Computed values

ordered NiPtGe0.5Si1.5 (Pm, #6) by DFT-PBE → density of states within about 0.2 eV of the Fermi energy 0.257 states/eV per atom
In2NAs (R3m, #160) by DFT-PBE → density of states within about 0.2 eV of the Fermi energy 0.196 states/eV per atom, average Fermi velocity 3.624 10⁵ m/s